Calculated properties

1. InGaZnO4 quenched into the amorphous state at 270 K ps⁻¹, Zn atom (neighbours O at 1.88, 2.02, 2.04 and 2.13 Å; H at 1.70 Å; nearest metal Zn at 2.71 Å; 1.7 Å from the defect) at interstitial H (charge 0; as H on metal; nearest metals Zn at 1.7 Å, Zn at 1.7 Å, Zn at 2.6 Å, Zn at 2.7 Å and Zn at 3.0 Å): LAK on r2SCAN geometries (remark: a learned potential made the glass; this form is never the stable one in HSE06) s-projected atomic spin population (PAW sphere) -0.005 electrons, spin-up minus spin-down p occupancy of the atom's PAW sphere -0.005 electrons, d component of the site-projected spin magnetisation (PAW sphere) 0.076 electrons